DFT results

compound  symmetry  theory  volume [Å³/atom]
YSc3Pd8Cu4  Immm  PBEsol  15